{"compound": "α-quartz SiO₂", "space_group": "P3₂21", "system": "Cuᵢ defect, charge +2, spin 1/2, about C1 symmetry, nucleus: Cu with 4 O at 1.89 to 2.26 Å, part of the defect and with the most spin", "method": "DD-PBE0 on HSE06 geometries", "remark": "transition-metal guests' couplings missed their lab check; much of the isotropic part may be the PAW potential's error; the orbital term is left out, and may be large", "copper-63 isotropic hyperfine parameter [MHz]": 78.8}